PBEsol gives a film with its surfaces parallel to the (100) planes of TiMn<sub>2</sub>Ga<sub>3</sub> (~8 Å thick ({110} of the parent tetragonal lattice)) (remark: doubtful) a WF of 4.37 eV.
rMS-RPBEl gives Sb substituting for V in MoVSe3Te (space group P3m1) (1 in 4) a mean density of states in a window of roughly ±0.4 eV centred on E<sub>F</sub> of 0.307 states/eV per atom, a spin polarization near the Fermi level of 7.34 %, a cell spin magnetic moment of 3.628 Bohr magnetons and a maximum local spin moment of 1.330 Bohr magnetons.
PBEsol predicts that V<sub>Os</sub><sup>0</sup> in ThOsSi<sub>3</sub> (space group I4mm) (25 atoms per supercell) has a mean density of states in a window of roughly ±0.4 eV centred on E<sub>F</sub> of 0.420 states/eV per atom.
r2SCAN predicts that Zr5Fe4Rh (space group P4/mmm) has a V/N of 16.8 Å^3/atom.